DFT results

DFT-HSE06 gives Ga8As7P (#216) a calculated density of 5.11 g/cm^3 and an energy relative to competing phases of 4 meV atom⁻¹.
DFT-r2SCAN predicts that T2-molybdenum borosilicide (112) has a surface formation energy of 2.9 J m-2.
HSE06, on the structure from r2SCAN+U gives MgFeVMo3O14 (#1) an ε∞ of 3.59.
r2SCAN+U predicts that CaLaMnNbO6 (P21) has a maximum magnetic moment on an individual atom of 4.18 μB, a saturation magnetization of 0.00 T and a FM stabilisation energy against the most favourable competing order of -6 meV per magnetic atom.
r2SCANh predicts that monoclinic zinc tungstate has a magnetic moment of 0.0 μ_B/atom.
DFT-r2SCAN predicts that VMo7 (P4/mmm) has a formation energy per atom of -0.1 eV/atom.
DFT-r2SCAN predicts that hexagonal lanthanum oxysulfide has a κph,a (300 K, r2SCAN BTE) of 11.69 W m⁻¹ K⁻¹, a BTE-calculated b-direction phonon thermal conductivity κph at room temperature in r2SCAN of 11.69 W m⁻¹ K⁻¹, a κL,c(300 K) from DFT (r2SCAN) + phonon BTE of 8.61 W m⁻¹ K⁻¹, a phonon mean free path at which the normalized cumulative κL reaches 0.5 (BTE with r2SCAN, T = 300 K) of 74.0 nm, a mean κ_lat at room temperature with no phonon–isotope scattering (r2SCAN phonon BTE) of 10.68 W m⁻¹ K⁻¹ and a four-phonon (4ph) share of scattering among the phonons responsible for heat transport at room temperature from the Peierls–Boltzmann equation in r2SCAN of 3.9 %. In the lab, it shows a thermal conductivity of 0.05 W/(cm K) (hexagonal, single crystal).
DFT-r2SCAN gives La2Zr2O5Se2 (#139) a magnetic moment of 0.0 μ_B/atom.
DFT-r2SCAN gives Sc3S4 (I4/mmm) a minimum over directions of the phonon-limited resistivity ρ at room temperature (r2SCAN, with SOC correction if any) of 23.85 μΩ-cm.
an optimally tuned hybrid with spin-orbit coupling predicts that yttrium borate (YBO3) (#63) has a calculated energy gap of 8.5 eV.
perturbation theory (r2SCAN) gives lead metagermanate (PbGeO3) (#148) an ion-clamped dielectric constant passed to AMSET of 4.4.
DFT-r2SCAN predicts that LaZr9O20 (#1) (remark: the magnetic order is undecided) has a maximum magnetic moment on an individual atom of 0.62 μB, a saturation magnetization of 0.03 T and a FM stabilisation energy against the most favourable competing order of 0.0 meV per magnetic atom.